Computed values

We ran r2SCAN+rVV10 in VASP on thiophene adsorbed on Si(100)-(2×1), with one OH and one H on each dimer, and every OH on the same side of the row (non-dissociative adsorption, θ = 0.85 nm⁻²) (remark: not checked against measurements) and found that its E_slab+ads − E_slab − E_ads,free is -0.47 eV.
We ran r2SCAN+rVV10 on O2(ads) on clean Pt(111) (non-dissociative adsorption, θ = 0.94 nm⁻²) (remark: this method missed its lab check; the program warned about an electronic state) and found that its E_slab+ads − E_slab − E_ads,free is -0.77 eV.
When adsorbed CH2CHCCH on Al/Co-terminated CoAl(110) is calculated with RPBE//rev-vdW-DF2 (remark: the same calculation in rev-vdW-DF2 missed its lab check), the chemisorption or physisorption energy (negative if bound) is -1.84 eV and the formation energy ΔEf with respect to gaseous CH4 and H2 is 5.28 eV.
We ran rev-vdW-DF2//r2SCAN+rVV10 on H2 adsorbed on fluorinated bixbyite In2O3(111), with 10.1 F per nm² (coverage 0.56 per nm², intact) (remark: not checked against measurements; one of several forms of this termination) and found that its E_slab+ads − E_slab − E_ads,free is -0.12 eV.
We ran RPA@PBEsol//r2SCAN+rVV10 on ZrCl4 adsorbed on β-Si3N4(0001) with 6.0 NH2 and 6.0 NH per nm² (coverage 0.67 per nm², intact) (remark: not checked against measurements) and found that its E_slab+ads − E_slab − E_ads,free is -1.15 eV.
We ran rev-vdW-DF2//r2SCAN+rVV10 on pyridine adsorbed on bare α-MoO3(010) (non-dissociative adsorption, θ = 0.77 nm⁻²) and found that its E_slab+ads − E_slab − E_ads,free is -0.28 eV.
When SiMe3(OMe) adsorbed on α-quartz SiO2(0001) with 9.7 geminal silanols per nm² (non-dissociative adsorption, θ = 0.70 nm⁻²) is calculated with rev-vdW-DF2//r2SCAN+rVV10 (remark: the same calculation in r2SCAN+rVV10 missed its lab check), the E_slab+ads − E_slab − E_ads,free is -0.60 eV.
When pyridine adsorbed on aminated monoclinic HfO2(001), with 3.8 bridging NH2 and 3.8 bridging OH per nm² (non-dissociative adsorption, θ = 0.95 nm⁻²) is calculated with HSE06-D3//r2SCAN+rVV10 (remark: not checked against measurements; the surface is metastable, as it has a lower form), the E_slab+ads − E_slab − E_ads,free is -0.93 eV.